First-principles data

With GGA-PBEsol, we obtain for CMgTi2 (space group #160) a lowest zone-center optical phonon frequency (negative if imaginary) of 114.3 cm-1.

Calculations on CoMn3 (space group #139) with GGA-PBEsol (remark: doubtful) yield a lowest zone-center optical phonon frequency (negative if imaginary) of 178.2 cm-1.